DFT results

Calculations on MgHgSi2As4 in I-4 with DFT-r2SCAN yield a mean electron mass of 0.12 m_e. With DFT-r2SCAN, we obtain for Hf2Ta4C3P3 in No. 15 a field gradient Vzz (Hf) of -6.82 ×10²¹ V/m², a field gradient's asymmetry (Hf) of 0.30, a quadrupole coupling size (Hf) of 556 MHz and a highest NQR line (Hf) of 118 MHz. With r2SCAN+rVV10, we obtain for Cs2Pt3USe6 in No. 69 a bulk over shear modulus of 2.12, a longitudinal sound speed of 2.48 km/s, a transverse sound speed of 1.33 km/s, a mean sound speed of 1.49 km/s, a Debye temperature of 145 K and a minimum lattice thermal conductivity of 0.31 W/(m K). Calculations on Mg2InTaN4 in No. 121 with DFT-r2SCAN yield a calculated least direct gap of 2.95 eV and a calculated band gap with spin-orbit coupling of 2.44 eV.